Relaxed structures from a DFT study of Sn on Ga's site at the As core of the 30° Shockley partial in GaAs (F-43m)

They can include metastable forms and reference structures, such as a clean host or a free molecule. Learned potentials proposed many of the starting structures, and made any amorphous part.

The defect in the dipole's cell (As288Ga287Sn, charge -2, net moment 1 μB), relaxed in r2SCAN:
576
Lattice="21.4436 -19.6645 0.9696 20.3312 19.6645 -0.8532 0 0 16.0337" pbc="T T T"
As 12.493 9.398 -0.377
Ga 28.728 10.232 -0.267
As 17.186 6.118 -0.204
As 24.154 6.123 -0.153
Ga 19.506 6.932 -0.161
Ga 26.459 6.941 -0.199
As 19.487 9.388 -0.165
As 26.43 9.389 -0.195
Ga 14.826 10.209 -0.243
Ga 21.804 10.205 -0.151
As 14.854 12.672 -0.208
As 21.807 12.659 -0.107
Ga 17.186 13.484 -0.127
Ga 24.119 13.481 -0.124
As 17.247 15.94 -0.035
As 24.139 15.933 -0.035
Ga 19.577 16.775 0.001
Ga 26.862 -2.857 0.225
Ga 12.963 -2.883 0.26
As 31.644 -3.583 0.389
Ga 10.732 -6.282 0.504
Ga 31.625 -6.066 0.486
As 10.745 -3.882 0.549
As 8.395 -7.004 0.629
Ga 6.106 -2.886 0.781
Ga 34 -2.807 0.863
As 6.093 -0.423 1.019
Ga 3.868 0.436 1.038
As 41.199 -0.425 1.126
Ga 38.919 0.41 1.175
As 4.21 2.883 1.224
As 34.163 -0.365 1.287
Ga 6.585 3.669 1.288
As 6.637 6.135 1.373
Ga 34.49 3.748 1.514
As 34.53 6.189 1.546
Ga 8.986 6.921 1.528
As 11.395 2.769 1.63
Ga 11.328 10.249 1.601
As 32.19 2.998 1.679
As 13.678 6.108 1.694
Ga 29.911 7 1.682
As 29.896 9.435 1.711
Ga 13.711 3.64 1.753
Ga 27.68 3.681 1.85
As 27.624 6.135 1.796
Ga 16.005 6.929 1.785
As 15.996 9.391 1.774
As 22.96 9.384 1.849
Ga 18.321 10.205 1.836
Ga 25.27 10.198 1.819
As 30.047 -0.406 1.95
As 18.425 2.849 1.878
As 25.383 2.856 1.903
Ga 20.736 3.664 1.9
As 20.677 6.117 1.851
Ga 22.988 6.932 1.851
As 25.26 12.644 1.861
As 18.337 12.663 1.88
Ga 20.658 13.483 1.908
As 16.256 -0.426 2.014
As 23.225 -0.421 2.029
Ga 11.701 0.323 1.954
Ga 18.552 0.396 2.01
Ga 25.522 0.404 1.998
As 20.701 15.938 1.999
Ga 23.016 16.775 1.992
As 9.476 -0.675 2.14
As 18.725 -16.79 2.218
Ga 21.039 -15.959 2.187
Ga 21.105 -6.14 2.245
As 21.048 -3.688 2.171
Ga 16.401 -2.873 2.185
Ga 23.357 -2.872 2.176
As 21.108 -13.504 2.256
Ga 16.502 -12.67 2.317
Ga 23.43 -12.686 2.266
As 16.507 -10.222 2.336
As 23.454 -10.228 2.286
Ga 18.816 -9.407 2.288
Ga 25.779 -9.415 2.329
As 18.796 -6.956 2.263
As 25.771 -6.957 2.296
Ga 14.162 -6.159 2.337
As 14.116 -3.713 2.265
As 28.054 -3.678 2.273
Ga 30.374 -2.819 2.314
Ga 28.096 -6.134 2.366
Ga 32.171 0.657 2.379
As 30.45 -10.261 2.466
Ga 11.887 -9.451 2.476
As 11.876 -7.021 2.507
As 32.794 -6.936 2.526
Ga 9.56 -3.061 2.539
Ga 7.233 -6.207 2.654
As 7.239 -3.775 2.729
Ga 35.135 -6.152 2.754
As 35.189 -3.693 2.846
Ga 37.545 -2.891 2.949
As 2.775 -0.425 3.03
Ga 7.425 0.389 2.959
Ga 0.51 0.419 3.068
As 37.784 -0.438 3.165
Ga 35.504 0.365 3.256
As 7.773 2.825 3.297
As 35.614 2.855 3.469
Ga 10.164 3.572 3.571
As 10.158 6.065 3.562
Ga 33.383 6.993 3.573
As 12.493 9.4 3.633
Ga 31.085 3.851 3.695
As 31.053 6.264 3.69
Ga 12.487 6.92 3.673
Ga 28.741 10.226 3.739
As 14.924 2.839 3.8
As 28.843 2.864 3.841
As 17.188 6.12 3.806
Ga 19.508 6.934 3.848
Ga 26.465 6.949 3.806
As 19.489 9.389 3.842
As 26.435 9.397 3.812
Ga 14.825 10.214 3.766
As 14.847 12.679 3.803
As 21.915 2.851 3.915
Ga 17.241 3.662 3.862
Ga 24.216 3.669 3.9
As 24.159 6.123 3.853
Ga 21.807 10.208 3.857
As 21.816 12.663 3.9
Ga 17.179 13.485 3.888
Ga 24.13 13.486 3.883
As 12.8 -0.457 4.039
As 19.754 -0.42 4.017
As 26.635 -0.421 4.042
Ga 15.089 0.386 4.011
Ga 22.049 0.399 4.014
Ga 28.917 0.383 3.973
As 17.232 15.941 3.987
As 24.169 15.94 3.964
Ga 19.561 16.773 4.019
As 22.174 -16.783 4.188
Ga 17.577 -15.966 4.24
Ga 24.51 -15.954 4.202
As 17.577 -3.692 4.19
As 24.536 -3.693 4.203
Ga 19.875 -2.87 4.16
Ga 26.851 -2.865 4.24
As 17.642 -13.508 4.304
As 24.584 -13.497 4.275
Ga 19.953 -12.686 4.269
Ga 26.922 -12.692 4.336
As 19.971 -10.23 4.289
As 26.953 -10.227 4.347
Ga 22.287 -9.413 4.286
As 15.332 -6.966 4.331
As 22.272 -6.959 4.259
Ga 17.633 -6.142 4.266
Ga 24.59 -6.146 4.284
Ga 12.952 -2.901 4.268
Ga 15.353 -9.411 4.351
Ga 29.288 -9.411 4.445
As 29.3 -6.934 4.396
As 31.659 -3.583 4.394
As 13.054 -10.24 4.456
Ga 10.706 -6.192 4.519
Ga 31.63 -6.067 4.491
As 8.396 -6.999 4.636
As 10.682 -3.753 4.561
Ga 6.157 -2.905 4.777
Ga 34.039 -2.845 4.857
Ga 32.254 0.652 4.863
As 6.293 -0.443 4.955
Ga 4.015 0.415 5.001
As 41.138 -0.426 5.17
Ga 38.856 0.412 5.226
As 4.235 2.875 5.223
As 34.373 -0.432 5.284
Ga 6.597 3.671 5.294
As 6.644 6.137 5.375
Ga 34.51 3.754 5.494
Ga 8.991 6.919 5.537
As 11.392 2.793 5.648
As 32.227 2.976 5.644
As 34.537 6.193 5.556
Ga 11.328 10.252 5.61
As 13.681 6.112 5.706
Ga 29.906 7.011 5.722
As 29.896 9.445 5.735
Ga 13.721 3.644 5.771
Ga 27.672 3.687 5.827
As 27.621 6.142 5.805
Ga 16.008 6.933 5.795
As 16 9.394 5.781
Ga 18.326 10.207 5.844
Ga 25.276 10.206 5.828
As 30.241 -0.349 5.945
As 18.438 2.854 5.886
As 25.378 2.857 5.91
Ga 20.746 3.669 5.909
As 20.683 6.122 5.858
Ga 22.995 6.937 5.856
As 22.965 9.389 5.857
As 18.346 12.663 5.885
As 25.269 12.653 5.872
Ga 20.667 13.487 5.913
As 16.311 -0.425 6.011
As 23.205 -0.424 6.041
Ga 11.585 0.351 6.016
Ga 18.595 0.402 6.004
Ga 25.489 0.404 6.028
As 20.72 15.942 5.998
Ga 23.04 16.78 5.991
As 18.712 -16.788 6.232
Ga 21.03 -15.958 6.202
As 21.046 -3.69 6.179
Ga 16.411 -2.876 6.185
Ga 23.353 -2.874 6.185
As 21.103 -13.502 6.268
Ga 16.508 -12.669 6.323
Ga 23.426 -12.68 6.278
As 16.51 -10.223 6.346
As 23.454 -10.222 6.295
Ga 18.817 -9.407 6.298
Ga 25.781 -9.408 6.338
As 18.795 -6.957 6.273
As 25.779 -6.948 6.304
Ga 14.169 -6.16 6.34
Ga 21.104 -6.142 6.254
As 14.124 -3.713 6.268
As 28.076 -3.657 6.277
Ga 30.401 -2.782 6.312
Ga 28.106 -6.119 6.371
As 30.451 -10.263 6.474
Ga 11.887 -9.444 6.471
As 11.879 -7.013 6.486
As 32.79 -6.934 6.537
Ga 9.543 -2.967 6.614
Ga 7.243 -6.195 6.667
Ga 35.13 -6.149 6.774
As 7.245 -3.761 6.757
As 35.173 -3.69 6.882
Ga 37.524 -2.88 6.97
As 9.592 -0.593 7.034
As 2.849 -0.419 6.988
Ga 0.57 0.417 7.04
Ga 7.41 0.397 7.001
As 37.695 -0.42 7.222
Ga 35.405 0.444 7.345
As 7.766 2.838 7.309
As 35.598 2.901 7.49
Ga 10.163 3.577 7.594
As 10.159 6.071 7.575
Ga 33.376 6.996 7.583
As 12.496 9.406 7.64
Ga 31.085 3.733 7.681
As 31.073 6.184 7.689
Ga 12.488 6.928 7.682
Ga 28.733 10.244 7.75
As 14.946 2.844 7.809
As 28.814 2.888 7.84
As 17.198 6.129 7.814
Ga 26.463 6.947 7.817
As 26.436 9.397 7.821
Ga 14.83 10.214 7.774
As 14.857 12.676 7.808
Ga 28.999 0.443 7.909
As 21.921 2.854 7.926
Ga 17.256 3.673 7.87
Ga 24.222 3.676 7.91
As 24.158 6.128 7.863
Ga 19.517 6.941 7.856
As 19.495 9.396 7.851
Ga 21.812 10.213 7.866
As 21.819 12.668 7.909
Ga 17.189 13.487 7.89
Ga 24.133 13.492 7.891
As 12.911 -0.446 7.987
As 19.769 -0.42 8.023
As 26.7 -0.408 8.021
Ga 15.171 0.391 8.005
Ga 22.054 0.401 8.028
As 17.251 15.942 7.982
As 24.167 15.945 7.975
Ga 19.583 16.776 8.019
As 22.189 -16.784 8.188
Ga 24.523 -15.959 8.203
As 17.574 -3.692 8.199
As 24.544 -3.684 8.21
Ga 19.874 -2.871 8.169
Ga 26.861 -2.856 8.241
Ga 17.578 -15.959 8.257
As 17.641 -13.502 8.317
As 24.589 -13.5 8.277
Ga 19.953 -12.683 8.281
Ga 26.926 -12.695 8.34
As 19.974 -10.227 8.299
Ga 22.29 -9.409 8.296
As 15.327 -6.971 8.339
As 22.276 -6.954 8.267
Ga 17.629 -6.143 8.275
Ga 24.595 -6.139 8.291
Ga 12.964 -2.895 8.273
As 26.953 -10.228 8.353
Ga 15.347 -9.416 8.359
Ga 29.285 -9.404 8.448
As 29.295 -6.93 8.403
As 31.643 -3.582 8.406
As 13.037 -10.224 8.471
Ga 10.738 -6.241 8.521
Ga 31.624 -6.065 8.501
As 10.726 -3.834 8.547
As 8.406 -6.99 8.646
Ga 6.142 -2.869 8.791
Ga 33.999 -2.807 8.88
As 6.234 -0.407 8.995
Ga 3.973 0.421 9.025
As 41.206 -0.426 9.152
Ga 38.924 0.411 9.198
As 4.229 2.879 9.235
As 34.158 -0.365 9.306
Ga 6.596 3.674 9.305
As 6.643 6.141 9.385
Ga 34.489 3.748 9.532
Ga 8.984 6.945 9.534
As 34.531 6.189 9.566
Ga 11.331 10.258 9.617
As 11.424 2.804 9.659
As 32.189 2.998 9.697
As 13.693 6.129 9.711
Ga 29.913 7.009 9.7
As 29.898 9.447 9.73
Ga 13.737 3.665 9.772
As 27.626 6.142 9.813
Ga 16.018 6.945 9.803
As 16.005 9.403 9.791
Ga 25.28 10.215 9.836
As 18.446 2.858 9.895
As 25.385 2.86 9.92
Ga 20.751 3.676 9.917
Ga 27.681 3.686 9.867
As 20.688 6.129 9.868
Ga 22.998 6.944 9.868
As 22.971 9.396 9.866
Ga 18.33 10.215 9.852
As 18.346 12.672 9.896
As 25.277 12.663 9.878
Ga 20.668 13.491 9.923
As 9.557 -0.583 10.005
As 16.36 -0.421 10.015
As 23.226 -0.418 10.045
As 30.042 -0.405 9.967
Ga 11.772 0.363 9.971
Ga 18.629 0.406 10.013
Ga 25.523 0.406 10.015
As 20.719 15.946 10.013
Ga 23.04 16.782 10.004
As 18.727 -16.789 10.236
Ga 21.042 -15.96 10.206
As 21.05 -3.686 10.187
Ga 16.414 -2.873 10.199
Ga 23.359 -2.869 10.192
As 21.11 -13.504 10.275
Ga 16.503 -12.669 10.335
Ga 23.432 -12.685 10.284
As 23.454 -10.228 10.304
Ga 18.817 -9.406 10.305
Ga 25.779 -9.414 10.345
As 18.797 -6.955 10.28
As 25.771 -6.956 10.313
Ga 14.168 -6.159 10.348
Ga 21.106 -6.138 10.262
As 14.126 -3.718 10.275
As 28.053 -3.677 10.29
Ga 30.372 -2.819 10.331
As 16.509 -10.221 10.354
Ga 28.095 -6.133 10.383
Ga 32.167 0.658 10.397
As 30.449 -10.244 10.476
Ga 11.88 -9.414 10.501
As 11.866 -6.973 10.54
As 32.795 -6.929 10.542
Ga 9.574 -2.933 10.543
Ga 7.251 -6.177 10.67
As 7.271 -3.742 10.746
Ga 35.137 -6.148 10.771
As 35.191 -3.691 10.863
Ga 37.548 -2.891 10.965
As 2.845 -0.419 11.027
Ga 7.566 0.406 10.983
Ga 0.561 0.417 11.073
As 37.782 -0.438 11.182
Ga 35.502 0.365 11.273
As 7.793 2.856 11.316
As 35.616 2.854 11.485
Ga 10.167 3.642 11.573
As 10.16 6.116 11.565
Ga 33.382 7 11.587
As 12.499 9.414 11.649
Ga 31.085 3.853 11.712
As 31.053 6.267 11.706
Ga 12.497 6.939 11.688
As 14.955 2.861 11.813
As 17.201 6.137 11.823
Ga 26.47 6.96 11.823
As 26.443 9.411 11.829
Ga 14.831 10.224 11.783
Ga 28.748 10.248 11.757
As 14.851 12.687 11.819
As 13.011 -0.444 11.928
As 21.92 2.856 11.935
As 28.842 2.865 11.858
Ga 17.264 3.683 11.878
Ga 24.22 3.675 11.918
As 24.165 6.13 11.87
Ga 19.518 6.946 11.865
As 19.497 9.4 11.859
Ga 21.813 10.217 11.874
As 21.823 12.671 11.916
Ga 17.184 13.49 11.903
Ga 24.138 13.495 11.899
As 19.77 -0.415 12.048
Ga 15.237 0.422 11.999
Ga 22.061 0.403 12.039
Ga 28.913 0.384 11.992
As 17.238 15.945 12.001
As 24.181 15.95 11.983
Ga 19.57 16.776 12.03
As 26.63 -0.42 12.062
As 22.187 -16.784 12.201
Ga 24.522 -15.959 12.214
As 17.583 -3.691 12.207
As 24.535 -3.691 12.222
Ga 19.88 -2.866 12.178
Ga 17.578 -15.965 12.257
As 17.644 -13.507 12.322
As 24.591 -13.501 12.289
Ga 19.955 -12.685 12.286
As 19.971 -10.229 12.307
Ga 22.287 -9.412 12.303
As 15.333 -6.962 12.348
As 22.272 -6.957 12.277
Ga 17.634 -6.141 12.283
Ga 24.59 -6.144 12.302
Ga 12.971 -2.872 12.269
Ga 26.85 -2.864 12.258
Ga 26.927 -12.691 12.35
As 26.955 -10.225 12.363
Ga 15.354 -9.406 12.369
As 29.3 -6.932 12.413
As 31.659 -3.581 12.411
As 13.052 -10.231 12.468
Ga 29.289 -9.407 12.462
Ga 31.63 -6.065 12.508
Ga 10.698 -6.091 12.554
As 10.654 -3.62 12.621
As 8.407 -6.971 12.656
Ga 6.172 -2.893 12.791
Ga 34.039 -2.845 12.873
Ga 32.251 0.653 12.88
As 6.366 -0.434 12.974
Ga 4.069 0.413 13.02
As 41.155 -0.424 13.167
Ga 38.869 0.412 13.233
As 4.243 2.876 13.239
As 34.371 -0.431 13.3
Ga 6.599 3.677 13.31
As 6.648 6.141 13.392
Ga 34.51 3.754 13.507
As 11.385 2.868 13.622
As 34.538 6.192 13.567
Ga 8.992 6.928 13.556
Ga 11.33 10.255 13.628
Sn 11.11 0.195 13.67
As 32.227 2.977 13.66
As 13.684 6.116 13.719
Ga 29.907 7.014 13.737
As 29.896 9.449 13.75
Ga 13.733 3.643 13.785
Ga 27.672 3.688 13.845
As 27.621 6.143 13.821
Ga 16.009 6.939 13.811
As 16.002 9.399 13.797
Ga 25.274 10.206 13.846
As 18.439 2.856 13.906
As 25.377 2.858 13.929
Ga 20.746 3.67 13.928
As 20.684 6.124 13.876
Ga 22.995 6.938 13.874
As 22.964 9.389 13.874
Ga 18.328 10.21 13.86
As 18.346 12.666 13.902
As 25.264 12.653 13.892
Ga 20.666 13.488 13.929
As 16.322 -0.422 14.047
As 30.24 -0.35 13.962
Ga 18.602 0.404 14.038
As 20.718 15.943 14.014
Ga 23.037 16.782 14.006
As 23.2 -0.422 14.071
Ga 25.486 0.404 14.052
As 18.716 -16.788 14.247
Ga 21.035 -15.959 14.215
As 21.045 -3.688 14.2
Ga 16.412 -2.874 14.198
Ga 23.353 -2.872 14.205
As 21.107 -13.503 14.283
Ga 16.508 -12.666 14.339
Ga 23.429 -12.681 14.291
As 23.456 -10.223 14.311
Ga 18.817 -9.405 14.315
As 18.794 -6.954 14.292
As 25.779 -6.949 14.321
Ga 21.103 -6.14 14.273
As 14.123 -3.703 14.281
As 28.076 -3.658 14.295
Ga 30.401 -2.783 14.33
As 16.51 -10.219 14.363
Ga 25.783 -9.409 14.355
Ga 14.169 -6.148 14.356
Ga 28.107 -6.12 14.39
As 30.452 -10.257 14.493
Ga 11.884 -9.432 14.478
As 11.875 -6.996 14.49
As 32.791 -6.932 14.554
Ga 7.237 -6.195 14.685
Ga 35.131 -6.148 14.791
As 7.225 -3.762 14.784
Ga 9.499 -2.908 14.762
As 35.175 -3.689 14.898
Ga 37.526 -2.879 14.983
As 2.848 -0.416 14.99
Ga 0.569 0.417 15.043
Ga 7.315 0.367 15.115
As 37.7 -0.419 15.229
As 7.737 2.818 15.326
Ga 35.408 0.444 15.357
As 35.598 2.902 15.504
Ga 10.138 3.558 15.595
As 10.151 6.059 15.593
Ga 33.378 6.991 15.592
As 9.447 -0.589 15.662
Ga 31.086 3.732 15.697
As 31.073 6.183 15.703
Ga 12.482 6.917 15.696
As 14.923 2.82 15.826
As 12.785 -0.466 15.932
Ga 29 0.443 15.926
As 21.916 2.851 15.946
As 28.814 2.887 15.856
Ga 17.234 3.658 15.885
Ga 24.218 3.672 15.928
As 26.702 -0.409 16.039
Ga 15.069 0.353 16.002
As 19.745 -0.42 16.067
Ga 22.036 0.399 16.059
As 22.188 -16.785 16.204
Ga 24.521 -15.958 16.216
As 17.568 -3.689 16.219
As 24.544 -3.685 16.228
Ga 19.868 -2.871 16.189
Ga 17.579 -15.959 16.271
As 17.642 -13.502 16.331
As 24.59 -13.5 16.292
Ga 19.954 -12.684 16.295
As 19.974 -10.228 16.315
Ga 22.29 -9.41 16.312
As 22.276 -6.955 16.284
Ga 17.626 -6.139 16.294
Ga 24.595 -6.14 16.308
Ga 26.928 -12.696 16.357
As 26.954 -10.23 16.372
Ga 15.345 -9.411 16.376
As 15.323 -6.964 16.357
As 29.297 -6.934 16.423
As 13.039 -10.23 16.473
Ga 29.287 -9.409 16.47
